Calculated properties

Compound; Symmetry; System; Functional; Remark; Result
the reaction Al(N(CH3)2)3F* → Al(N(CH3)2)3* + F* on Al-terminated Al3Ti(110); -; -; harmonic transition-state theory on r2SCAN+rVV10//rev-vdW-DF2; the same calculation in rev-vdW-DF2 missed its lab check on barriers; "log10 of the forward rate constant in s⁻¹ at 200 °C 8.1; log10 of the forward rate constant in s⁻¹ at 300 °C 9.1; log10 of the forward rate constant in s⁻¹ at 400 °C 9.8; base-10 logarithm of the per-site reverse rate constant in s⁻¹ at 300 °C and unit coverages 7.6"
the gas-phase ion-pair formation e⁻ + ZrOCl2 → ZrCl2⁺ + O⁻ + e⁻; -; -; r2SCAN-D4//ωB97X-D3(BJ); not checked against measurements; reaction threshold energy from thermochemistry at 0 K 13.27 eV
the gas-phase dissociation MoO3⁺ → MoO2⁺ + O; -; -; ωB97M-V//ωB97X-D3(BJ); not checked against measurements; E_diss at 0 K 3.33 eV
rutile titanium(IV) oxide; -; H interstitial defect complexed with a H interstitial defect (H_i–H_i), charge +2, C1 symmetry, local vibrational mode: the 2nd highest of 4, mainly a stretch of O-H; RPBE at r2SCAN's lattice; the perfect host has unstable modes in r2SCAN; harmonic vibrational wavenumber 3399 1/cm
gas-phase dissociation ZnEt(SMe) → ZnEt + SMe; -; -; ωB97M-V//ωB97X-D3(BJ); not checked against measurements; bond dissociation energy D_0 3.33 eV
wz-GaN:Sr,Ti with 8.33% Sr and 8.33% Ti as percentages of all cation sites; -; stress-free, one quasi-random Ga40Sr4Ti4N48 cell, uniform polarization reversal through the layered hexagonal structure; HSE06 on r2SCAN+rVV10 geometries; not checked against measurements; energy barrier for polarization reversal 401.4 meV per formula unit
gas-phase dissociative ionization e⁻ + SeH(SiMe3) → SeH + SiMe3⁺ + 2 e⁻; -; -; ωB97M-V//ωB97X-D3(BJ); not checked against measurements; reaction threshold energy from thermochemistry at 0 K 9.60 eV
Mo + Sb system (two neutral atoms in free space); -; lowest electronic state found, relative to the separate atoms; scalar-relativistic MP2; not checked against measurements; "interaction energy at a separation of 0.8 Å 608.1 eV; interaction energy at a separation of 0.9 Å 379.0 eV; interaction energy at a separation of 1 Å 246.3 eV; interaction energy at a separation of 1.1 Å 163.5 eV; interaction energy at a separation of 1.2 Å 109.2 eV; interaction energy at a separation of 1.3 Å 73.00 eV"
rock-salt titanium(III) nitride; Fm-3m, cubic; diffusion of the Au_Ti-Vac_Ti complex, path: the lowest for long-range travel; GGA-PBEsol; not checked against measurements; "migration energy ΔEm 4.11 eV; pressure derivative of the migration barrier, dE_m/dP 4.8 Å^3; strain derivative of the migration barrier for biaxial strain in the (001) plane (tensile positive), minimum over orientations -176 meV/%; strain derivative of the migration barrier for biaxial strain in the (001) plane (tensile positive), maximum over orientations -126 meV/%; min. dE_m/dε over orientations (uniaxial stress ∥ [100], tensile ε > 0) -73 meV/%; max. dE_m/dε over orientations (uniaxial stress ∥ [100], tensile ε > 0) -31 meV/%"
rhombohedral antimony tritelluride; R-3m, rhombohedral; substitutional Ru impurity at the Sb site (Ru_Sb), with the pure elements as reservoirs; r2SCAN+rVV10 with HSE06 band edges; "an unsure finite-size correction; not checked against measurements"; "defect formation energy E^f for a mid-gap Fermi level 0.36 eV; equilibrium charge state for a mid-gap Fermi level -1 e"
m-zirconium oxide; -; substitutional vanadium impurity at the Zr site, with the pure elements as reservoirs; rev-vdW-DF2 with HSE06 band edges; not checked against measurements; "defect formation energy E^f for a mid-gap Fermi level 4.31 eV; equilibrium charge state for a mid-gap Fermi level 0.00 e"
*SiClN(C(CH3)(NCH3))(CH3) → *Me-amd + *SiCl on NiSi(111) (Ni/Si-term.); -; Me-amd: N,N'-dimethylacetamidinate; r2SCAN+rVV10//rev-vdW-DF2; "the same calculation in rev-vdW-DF2 missed its lab check; no saddle, as the path falls straight to the products"; energy barrier of the proposed pathway from the adsorbed reactant 0.00 eV
α-cristobalite SiO2(101) with 4.9 single silanols per nm²; -; "reaction O-Co(C5H5)* + H2O → O-Co(OH)* + CpH (co-reactant's ligand exchange; following O-H* + CoCp2 → O-Co(C5H5)* + CpH; the grafted Co is bonded to one O and one OH of the surface), 1.63 nm² cell"; transition-state theory on rev-vdW-DF2//r2SCAN+rVV10; "r2SCAN+rVV10 missed its lab check on barriers; a spin crossing wasn't calculated; the products lie above the transition state; the reference surface isn't in its lowest form; the reference surface relaxed to a lower form"; "log10 of the number of barrier crossings per second per free site from the gas at 1 Torr, 300 °C -1.2; log10 of the number of barrier crossings per second per free site from the gas at 1 Torr, 400 °C -0.7"
the gas-phase dissociation AlH3(NMe3)⁺ → AlH3 + NMe3⁺; -; -; ωB97M-V//ωB97X-D3(BJ); not checked against measurements; E_diss at 0 K 0.46 eV
freestanding (111)-oriented HfO2 thin film 5 cation layers thick, cut from the ferroelectric orthorhombic Pca2_1 phase; -; polar axis c, with 3 NH3 taken up on each face per 45 Å² cell; r2SCAN+rVV10; "not checked against measurements; sensitive to the arrangement of H; the k-mesh can miss a band edge"; "ionization energy (IE) of the surface toward which the polarization points 2.80 eV; IP (P⁻ surface) 4.40 eV"
α-Al2O3; R-3c; Fe on Al's site, charge +2, spin 3/2, about C3 symmetry, nucleus: Fe with 6 O at 1.80 to 1.91 Å, part of the defect and with the most spin; PBEsol on HSE06 geometries; "transition-metal guests' couplings missed their lab check; the orbital term is left out, and may be large"; "isotropic hyperfine constant a of iron-57 -13.1 MHz; iron-57 axial hyperfine constant (A∥ − A_iso)/2 0.12 MHz"